At the transition-state theory on PBEsol level, an isolated Ag adatom at a close-packed step edge of Ta(110) (remark: the same calculation in r2SCAN+rVV10 missed its lab check on barriers; the search for paths was incomplete) shows a k_terrace per path for hopping (T = 25 °C) of 6.2e+06 s⁻¹, a k_terrace per path for hopping (T = 100 °C) of 7.1e+07 s⁻¹, a k_terrace per path for hopping (T = 250 °C) of 1.1e+09 s⁻¹ and a k_terrace per path for hopping (T = 400 °C) of 5.2e+09 s⁻¹.

At the LAK on r2SCAN geometries level, an O atom (bonded to 3 Ga; 2.61 Å from the defect) at interstitial H (charge +1; as a hydroxyl; nearest metals Ga at 2.5 Å, Ga at 2.7 Å, Ga at 2.7 Å, In at 2.7 Å and Ga at 3.3 Å) in amorphous InGaO_x (In/Ga = 1/2) (remark: such values missed their lab check; a learned potential made the glass) shows a C_Q(¹⁷O) of 4.35 MHz.

At the DD-r2SCAN level, Y on Hf's site next to a vacancy of O in monoclinic HfO2 (P21/c) (on the O site with 3 Hf neighbours at a mean 2.08 Å, net spin 0 μB at charge +1 and 1 μB at charge 0, in a metastable form at charge 0) shows a configuration coordinate displacement ΔQ for the +1/0 transition of 3.42 amu^½ Å and a largest atomic displacement between the +1 and 0 charge states of 0.28 Å.

According to a mean-field microkinetic model on optB88-vdW//rev-vdW-DF2 (worse than guessing on published processes), thermal atomic layer deposition of molybdenum on molybdenum (111) by alternating exposures to first Mo((CH₃)₃CN)2(N(CH₃)₂)2 and then H₂O (doses: 10 Pa for 2 s then 100 Pa for 10 s, with 5 s purges) (remark: this model missed its lab check; the model has no sink for the precursor's carbon, so any that stays limits growth; saturation is unsure, as dense layers rebuild the surface; self-limited growth, with solid MoO2 favoured) has a net growth per cycle (GPC) of Mo at 300 °C of 1.4 atoms/nm².

According to r2SCAN+rVV10, the band of the symmetric Mo-Cl stretch of Cl bonded to Mo (one mode per cell) at the reacting site after the step MoO2Cl2 → MoOCl2* + O* on pristine Pt(111) slab (cell area 1.1 nm²) (remark: such values missed their lab check in r2SCAN+rVV10; the product may have lower forms) has a harmonic vibrational wavenumber ν̃ of 365 cm⁻¹.

At the r2SCAN+rVV10 level, a surface O atom (bonded to Si, and to Y of the adsorbate; 0.2 Å below the adsorbate-free surface's top heavy atom) beside the adsorbed product of the step O-Y(MeCp)2* + O3 → O-Y(MeCp)(MeCpO3)* (earlier: Y(MeCp)3 binds at O-H and loses MeCp as MeCpH) on OH-terminated α-cristobalite SiO₂(101) bearing 4.9 single Si–OH groups per square nanometer (0.61 nm⁻² coverage) (remark: the product may have lower forms) shows a bonded O–Si distance of 1.59 Å and a length of the O-Y bond to the adsorbed species of 2.15 Å.

According to RPBE//r2SCAN+rVV10, the etch step (*Ge)2(*GeCl)SiCl + Cl(g) → (*Ge)(*GeCl)SiCl2 + *Ge• (Cl• breaking the Si-Ge back bond, from the Si side; Ge in place of three of the site's Si neighbours) on Si(100)-(2×1), with one Cl on each dimer atom (1.18 nm² cell) (remark: not checked against measurements; its electronic state is in doubt; without the halogen atom's spin-orbit coupling) has a reaction energy relative to the separated reactants of -0.92 eV.

According to HSE06, the (Hf_Al + Hᵢ) complex in theta-Al₂O₃ (charge -1, spin 1/2, on the Al site with 6 O at a mean 1.93 Å, about Cs symmetry, nucleus: O with 3 Al at 1.79 Å, 3.27 Å from the atom with the most spin) has a Np↑ − Np↓ in the atom's PAW sphere of 0.006 electrons.

According to PBEsol, polar orthorhombic (Pca21) HfO2 with Al on 12.5% of the cation sites and compensating vacancies on 3.12% of the O sites ((001) film at -2% biaxial strain, one quasi-random Hf28Al4O62 cell, uniform polarization reversal with the polar and spacer layers swapping roles) (remark: the same calculation in r2SCAN+rVV10 missed its lab check; a more distorted form of the stress-free polar phase is lower; real films switch at far lower fields) has an intrinsic Ec from the steepest slope of the path (forward) of 5.9 MV/cm and a backward intrinsic coercive field (maximum-slope estimate from the switching path) of 6.5 MV/cm.

At the r2SCAN+rVV10 level, Sr-doped tetragonal (P42/nmc) Hf₀.₅Zr₀.₅O₂ with Sr on 6.25% of cation sites and compensating vacancies on 3.12% of O sites (epitaxially strained to the (001) plane of the polar phase at +2% biaxial strain, in its own lowest-energy orientation, single Hf₁₅Zr₁₅Sr₂O₆₂ SQS) (remark: not checked against measurements; the tetragonal cell is distorted, and is tetragonal only on average) shows an average high-frequency dielectric constant ε∞ of 4.74.

At the r2SCAN on HSE06 geometries level, Mn on Ga's site next to a vacancy of Ga in wurtzite GaN (P63mc) (charge 0, spin 5/2, about Cs symmetry) (remark: may be spin-contaminated) shows a net spin magnetization summed over all Ga sites of 0.09 electrons, a net spin magnetization summed over all Mn sites of 2.96 electrons and a net spin magnetization summed over all N sites of 1.95 electrons.

At the PBEsol on r2SCAN geometries level, Sn_W substitutional defect in amorphous W₃₉Si₂₃N₃₈ (averaged over the different sites) (remark: not checked against measurements; a learned potential made the glass) shows an E_f of the substitutional defect relative to bulk Sn and bulk W of 1.38 eV.

At the RPBE on rescaled r2SCAN geometries level, an excess chlorine atom in a-W₂C (in one cell, at the highest saddle of the easiest endless path, with nearby atoms W 2.38, W 2.39, W 2.41, W 2.43, C 2.55, C 2.55, C 2.60, W 2.82 Å away, without zero-point energy) (remark: not checked against measurements; for H in metallic glasses such barriers are mostly above the measured ones; a learned potential made the glass) shows an energy barrier to permeation per permeating atom measured from gas-phase Cl₂ of 5.14 eV.

According to r2SCAN, a free-standing 1.27 nm thick (110) film of ZrAl₃ (#139) (D0_23, 9 layers, both faces aluminum-terminated) has a relaxed interlayer spacing d_1,2 (layers numbered from the top) of 1.143 Å, a relaxed interlayer spacing d_2,3 (layers numbered from the top) of 1.572 Å and a relaxed interlayer spacing d_3,4 (layers numbered from the top) of 1.405 Å.

According to RPBE//r2SCAN+rVV10, the removal of one surface atom as CO(g) on diamond(111), with one H on each top C atom, after adsorbing 9.1 O per nm² (0.88 nm² cell) (remark: not checked against measurements; an upper bound) has an energy cost of removal at the easiest site found, with any ligands abstracted from the surface of 4.23 eV.

According to PBEsol on r2SCAN+rVV10 geometries, a shorted capacitor of polar (Pca21) Hf0.5Zr0.5O2 (001) on Ti-ended TiN(111) and under Pd(111) (8 cation planes thick, ordered alloy, rock-salt TiN and fcc Pd strained to fit the film, abrupt single-domain model, polarization counted from cubic fluorite, polarized toward the top interface) (remark: not checked against measurements; the top electrode is strained by up to 5.4%) has an electric field in the film perpendicular to the interfaces (positive in the polarisation direction) of 11.9 MV/cm.

According to transition-state theory on r2SCAN+rVV10, the reaction CH3* + H* → CH4(g) (recombinative desorption) at the two atoms of one dimer (Ge-CH3 and Ge-H) on otherwise Cl-terminated Ge(001)-(2×1) (2.56 nm² surface cell) (remark: this method missed its lab check on barriers) has a log10 kIS→TS (k in s⁻¹, IS = start of the path) at 300 °C of -6.3, a log10 kIS→TS (k in s⁻¹, IS = start of the path) at 400 °C of -3.3 and a log10 kIS→TS (k in s⁻¹, IS = start of the path) at 500 °C of -1.1.

According to r2SCAN molecular dynamics, a recoiling P atom in GaP (#216) (primary knock-on atom with 4 bonds to Ga, given 15.7 eV of kinetic energy along [1 0.08 0.09], 55° from head-on with a bonded neighbor, aimed 1.4 Å wide of the Ga atom 4.3 Å ahead, one 144-atom simulation at 0 K) has a time of maximum potential energy of 75.6 fs, a recoil atom displacement at peak potential energy of 3.29 Å, a minimum Ga–Ga distance reached in the cell of 2.51 Å, a Ga–P distance of closest approach in the simulation cell of 1.86 Å and a minimum P–P distance reached in the cell of 1.88 Å.

According to HSE06 on r2SCAN geometries, an In atom (bonded to 6 O; 3.10 Å from the defect) at an O vacancy (charge +2; the missing O was bonded to 1 In and 3 Zn; nearest metals Zn at 1.9 Å, Zn at 2.1 Å, In at 2.5 Å, Zn at 2.6 Å and Zn at 3.1 Å) in a-InGaZnO (In:Ga:Zn = 2:1:3) (remark: such values missed their lab check, which had only other elements; a learned potential made the glass) has a ¹¹⁵In C_Q of 151 MHz.

At the RPBE on r2SCAN geometries level, interstitial Re in Ta2AlC (P63/mmc) (remark: not checked against measurements) shows an E_sol(Re) vs. bulk Re of 2.24 eV.

According to HSE06, vanadium on the silicon site in β-Si₃N₄ (charge 0, spin 1/2, about Cs symmetry, nucleus: N with 2 Si at 1.71 to 1.72 Å and 1 V at 1.84 Å, 1.84 Å from the atom with the most spin, mean of 3 alike) has a ¹⁴N isotropic hyperfine coupling constant of -6.51 MHz, a nitrogen-14 anisotropic hyperfine parameter (A∥ − a)/2 of -1.33 MHz, a ¹⁴N nuclear quadrupole coupling constant of 0.85 MHz, an asymmetry of the EFG tensor of 0.83, a ∫(ρ↑ − ρ↓) dV over the atom's Voronoi cell of -0.013 electrons and a s-projected spin magnetization within the atom's PAW sphere of -0.003 electrons.

At the optB88-vdW//rev-vdW-DF2 level, the reaction Ir(EtCp)(cod)* → Ir(EtCp)* + cod* on Ir(211) precovered with 7.7 O per nm² (1.82 nm² cell, cod: 1,5-cyclooctadiene) (remark: the same calculation in rev-vdW-DF2 missed its lab check on clean surfaces' barriers; any barrier to entering the layer is left out) shows an apparent activation barrier, referenced to the gas-phase reactant of -1.42 eV.

According to r2SCAN, a Ce_In center in GaInZnO₄ (#160) (ordered cell, defect charge +1) has a smallest eigenvalue of the on-site force-constant matrix of Ce of 11.4 eV/Å², an on-site force constant of Ce along the intermediate principal axis of 22.0 eV/Å² and a Ce self-force constant along the stiffest principal axis of 22.0 eV/Å².

At the rev-vdW-DF2 level, Ti(CH3CH(CH3)OH)(NH2) adsorbed on N/Ti-terminated TiN(100) (remark: this method missed its lab check; some starts fell apart, so it may be short-lived) shows a formation energy w.r.t. Ti(s) + CH₄(g) + H₂O(g) + NH₃(g) + H₂(g) of 1.43 eV.